Task: estimate the PET-OMAD-S (machine-learned potential) result for antifluorite Mg2Si (constrained to the Mg2Ge lattice).
Answer: lowest zone-center optical phonon frequency (negative if imaginary) 250.8 1/cm

Task: estimate the DFT (PBEsol) result for rock-salt NaBr ((001) in-plane biaxial strain of -2.4%).
Answer: lowest zone-center optical phonon frequency (negative if imaginary) 119.8 1/cm, average ε∞ 2.981, directionally averaged long-wavelength refractive index 1.726 and Δn (ne − no) 0.003
In experiments on unstrained NaBr (Fm-3m), the refractive index is 1.641 (at 589 nm, 298 K). In experiments on unstrained NaBr (rocksalt, Fm-3m), the electronic permittivity is 2.6 (long-wavelength electronic).

Task: estimate the PBE+D3(BJ) result for CuSe (P4/nmm) (+0.8% biaxial strain in the (001) plane).
Answer: lowest zone-center optical phonon frequency (negative if imaginary) 108.5 1/cm

Task: estimate the DFT (PBE) result for PdSb2 (Pa-3).
Answer: lowest zone-center optical phonon frequency (negative if imaginary) 58.78 1/cm